| Formula | Symmetry | Case | Theory | Fe magnetic moment [μ_B] |
|---|---|---|---|---|
| niobium disilicide (NbSi2) | P6222 | iron at an interstitial site (Fe(i)) | optB86b-vdW on r2SCAN geometries | 0 |